MgHfAs2 (space group P-3m1), (10-10) surface
functional: r2SCAN meta-GGA
work function: 5.07 eV

ThNi3 (space group Cmcm), (010) surface, no spin
functional: r2SCAN+rVV10
work function: 2.88 eV

La-Pt-Hg compound LaPt4Hg (space group Cmmm), (130) facet
functional: r2SCAN meta-GGA
work function: 4.41 eV

hafnium ruthenium tantalum oxide (HfRu2Ta3O12) (space group Cmm2), (100) facet
functional: r2SCAN meta-GGA
work function: 5.26 eV

Ta-Ir-Sn compound TaIr4Sn (space group I4/mmm), (001) facet
functional: r2SCAN meta-GGA
work function: 4.07 eV

tungsten diboride (space group R-3m), (20-25) facet
functional: r2SCAN meta-GGA
work function: 4.45 eV

Ti-Pt compound TiPt2 (space group Immm), (013) facet
functional: r2SCAN meta-GGA
work function: 4.83 eV

Sr-Ir compound SrIr2 (space group Fd-3m), (311) facet
functional: r2SCAN meta-GGA
work function: 3.31 eV

La3SiN (space group Pm-3m), (110) facet
functional: r2SCAN meta-GGA
work function: 2.37 eV

Hf2Zr5B4N4 (space group R-3m), (0001) facet
functional: r2SCAN meta-GGA
work function: 4.74 eV

magnesium titanium nitride (MgTi4N5) (space group Immm), (010) facet
functional: r2SCAN meta-GGA
work function: 2.75 eV

Y-Ru-Ir compound Y2RuIr (space group P4/mmm), (101) facet
functional: r2SCAN meta-GGA
work function: 3.04 eV

yttrium silicide (Y3Si4) (space group Cmcm), (010) facet
functional: r2SCAN+rVV10
work function: 3.07 eV

rock salt titanium mononitride, (100) facet
functional: r2SCAN meta-GGA
work function: 2.74 eV
experiment: TiN (Fm-3m): work function 3.75 eV

Sc-Ni compound Sc3Ni (space group Pnma), (101) facet, no spin
functional: r2SCAN meta-GGA
work function: 3.07 eV

barium copper germanide (BaCuGe) (space group C2/m), (110) facet
functional: r2SCAN meta-GGA
work function: 2.35 eV